DFT (LDA) run on AgAu3O4 (space group P1) (remark: doubtful: it includes the strain energy of another functional's geometry) finished: energy relative to the P1̄ ordering with 46% unlike pairs = 0.959 meV atom⁻¹